Calculations on carbon dioxide in #136 with TM (remark: doubtful: it includes the strain energy of another functional's geometry) yield a ΔH$_{f}$ of -1.3 eV per atom. With r2SCAN, we obtain for Sc5BiSe4 in Immm (+1% biaxial strain in the (001) plane) a unit-cell parameter a of 3.983 Å, a lattice parameter b of 5.656 Å, a length of lattice vector c of 19.53 Å, a density ρ of 5.659 g/cm3, a ⟨d$_{NN}$⟩ of 2.745 Å and a shortest Bi–neighbor distance in the first coordination shell of 2.828 Å. With PBEsol, we obtain for GaBN2 in P3m1 (-2% biaxial strain in the (0001) plane) a low-frequency dielectric constant of 10. Calculations on Na$_{4}$Cr$_{3}$NiO$_{8}$ (sodium chromium nickel oxide) in #10 with PBE+U yield a highest spin moment of any atom of 2.960 Bohr magnetons.